First-principles data

vdW-DF-cx predicts that a (110)-oriented surface of cubic ScHfIrCu [F-43m, no. 216] (6.8 Å slab) has an average DOS within approximately ±0.2 eV of the Fermi level of 0.629 states/eV per atom.
DFT (PBEsol) predicts that Ba3Ca3AsP5 [R3] has a Hill-averaged shear modulus GH of 26.91 GPa, an E_Hill of 67.76 GPa, a highest Gamma-point phonon wavenumber of the calculated cell of 390.1 1/cm, a ΔH_mix relative to BaCaAs2 (P-6m2) and BaCaP2 (P-6m2) of 3.537 meV/atom, a Poisson's ratio νH in the Hill approximation of 0.259 and a longitudinal sound speed in the polycrystalline material of 4.718 km/s.
DFT (r2SCAN) gives a neutral O vacancy (site 2 of 3) in BaGaP2O8 [C2/m] (36-atom cell) an average DOS within approximately ±0.4 eV of the Fermi level of 0.467 states/eV per atom.
DFT (r2SCAN) gives a Be substitutional on Co in L12-ordered CoPt3 (1/8 substitution) a substitution energy E_sub of -0.5 eV.